Calculated properties

praseodymium uranium oxide Pr3UO7 [Cmcm, No. 63] by HSE (remark: 4f moments left out; the magnetic order is undecided) → net magnetization 0.09 Bohr magnetons per atom
zinc tin sulfide Zn2SnS4 [I-4, No. 82] by r2SCAN+rVV10 → net magnetization 0.00 Bohr magnetons per atom
Mg4VO5 [I4/m] by r2SCAN+rVV10 → net magnetization 0.00 Bohr magnetons per atom
NiSn(BO3)2 [R-3, No. 148] by r2SCAN+U+rVV10 (remark: the magnetic order is undecided) → net magnetization 0.20 Bohr magnetons per atom
CaMg31Ru32P32 [Cm] by r²SCAN → net magnetization 0.00 Bohr magnetons per atom
CaTi(BO3)2 [R-3, No. 148] by r²SCAN → net magnetization 0.00 Bohr magnetons per atom
γ-indium monoselenide [R3m, No. 160] by r2SCAN+rVV10 → net magnetization 0.00 Bohr magnetons per atom
rubidium lead selenide Rb2Pb2Se3 [P21/c, No. 14] by r2SCAN+rVV10 → net magnetization 0.00 Bohr magnetons per atom
intermetallic TmCuGa [Pnma, No. 62] by r²SCAN (remark: 4f moments left out) → net magnetization 0.00 Bohr magnetons per atom
nickel aluminum tungsten oxide NiAl8W7O32 [C2, No. 5] by r2SCAN+U (remark: the magnetic order is undecided) → net magnetization 0.00 Bohr magnetons per atom
zirconium platinum arsenide Zr16PtAs15 [Im-3m, No. 229] by r²SCAN → net magnetization 0.00 Bohr magnetons per atom
strontium iron tungstate (Sr2FeWO6) [P21/c, No. 14] by r2SCAN+U → net magnetization 0.00 Bohr magnetons per atom
magnesium nickel silicide MgNi6Si4 [R-3m, No. 166] by r²SCAN → net magnetization 0.00 Bohr magnetons per atom
GdFeNi4 [P-6m2] by r²SCAN → net magnetization 0.45 Bohr magnetons per atom [experiment: GdFeNi4 (P6/mmm): saturation moment per atom 0.542 μB]
intermetallic La12Ni23Rh36Ga [P-6m2, No. 187] by r²SCAN → net magnetization 0.00 Bohr magnetons per atom
cesium neodymium telluride CsNdTe2 [R-3m, No. 166] by r2SCAN+rVV10 (remark: 4f moments left out) → net magnetization 0.00 Bohr magnetons per atom